| compound | case | method | remark | harmonic vibrational frequency [1/cm] |
|---|---|---|---|---|
| α-cristobalite SiO<sub>2</sub>(101) with a single-silanol density of 4.9 nm⁻² | band of the Si-O stretch of OH bonded to Si (one mode per cell) at the reacting site after the step O-H* + Ru(EtCp)(dmpd) → O-Ru(EtCp)* + Hdmpd (dmpd = 2,4-dimethylpentadienyl), cell covering 1.6 square nanometres | rev-vdW-DF2 | such values missed their lab check in r2SCAN+rVV10; the product may have lower forms | 892 |